DFT results

TM gives HfVS3Te (P3m1, #156) (under biaxial strain of -3% in the (0001) plane) an electronic density of states near the Fermi level (within about 0.2 eV) of 0.456 states/eV per atom, a near-EF spin polarization of 66.70 % and a highest spin magnetic moment among all atomic sites of 1.251 μB.